Computed values

orthorhombic Ni3Sn2 (Pnma), (101) surface plane, outermost layer NiSn, subsurface 2 Ni by r2SCAN meta-GGA → outward displacement of the outermost Sn atoms relative to the slab centre -0.06 Å, outward displacement of the outermost Ni atoms relative to the slab centre -0.19 Å
bixbyite In2O3 (Ia-3), titanium-for-indium substitution next to a carbon-for-oxygen substitution (Ti(In)–C(O)) by HSE06 hybrid DFT (remark: C_O–Ti_In(+7) has rearranged away from the named sites; the host may rearrange around C_O–Ti_In(+7); C_O–Ti_In(+7) may not be converged; C_O(+6) may not be converged) → complex binding energy for Fermi level at the host's own trapped hole's level (> 0 is attractive) -1.03 eV
zinc-blende Si0.5Ge0.5, fluorine interstitial defect (F(i)), an ordered alloy by HSE06 hybrid DFT (remark: F_i can rearrange into a lower defect) → net spin magnetic moment m_s at defect charge -1 0 Bohr magnetons
Ba0.108Ca0.892O (Fm-3m), disordered solid solution by r2SCAN meta-GGA → mean nearest-neighbour Ba–O distance 2.60 Å, mean nearest-neighbour Ca–O distance 2.43 Å
tetragonal BaO3Zr (I4/mcm), oxygen vacancy (V(O)), site 4a at 0 0 0.25 by DD-RSH-CAM (remark: further charges may be stable) → E(+2/+1) - E_VBM 4.05 eV, E_CBM - E(+2/+1) 1.77 eV, E(+1/0) - E_VBM 4.91 eV, E_CBM - E(+1/0) 0.92 eV
orthorhombic O4SrY2 (Cmcm), (001) surface plane, outermost layer O, subsurface Y, from the bulk band edges by r2SCAN meta-GGA → EA 1.8 eV
hexagonal GaLaZn (P63/mmc), (10-10) surface plane, outermost layer ZnGa, subsurface ZnGa by r2SCAN meta-GGA → WF 4.0 eV
monoclinic C2Sr, (111) surface plane, outermost layer C, subsurface Sr, from the bulk band edges by r2SCAN meta-GGA → EA 3.0 eV